First-principles data

## bare WC(0001), ending in W, recoil ejection of C from the surface, C sitting 1.35 Å below the top atom, 6-fold coordinated to substrate W, one run after a 12.58 eV kick straight out along the normal, lateral cell area 0.88 nm², 0 K
r2SCAN molecular dynamics results
E_kin,⊥ of the C atom at 33.83 fs: 3.67 eV
E_kin,⊥ of the C atom at 40.21 fs: 2.42 eV
E_kin,⊥ of the C atom at 49.88 fs: 1.43 eV
E_kin,⊥ of the C atom at 62.4 fs: 0.88 eV
E_kin,⊥ of the C atom at 74.99 fs: 0.66 eV